Computed values

formula  symmetry  functional  calculated density [g cm⁻³]  energy above the lowest-energy combination of other phases [meV per atom]  cohesive energy of the solid [eV per atom]  measured
stannite Cu2ZnSiS4  I-42m  r2SCAN  4.05  -12  3.89  Cu2ZnSiS4 (orthorhombic wurtz-stannite, Pmn21): density 3.94 g/cm³ (observed)